Computed values

Task: estimate the PBEsol result for CsRb2Ir3S6 (Cm) (+2% biaxial strain in the (001) plane).
Answer: mean atomic volume 21.6 Å³ per atom

Task: estimate the BEEF-vdW result for SnHf2S3Se3 (P3m1).
Answer: mean atomic volume 26.3 Å³ per atom

Q: What does r²SCAN give for Zn5MgTe6 (P3m1)?
A: The mean atomic volume is 29.4 Å³ per atom.

Task: estimate the PBEsol result for Ta2Se5 (C2/m).
Answer: mean atomic volume 33.4 Å³ per atom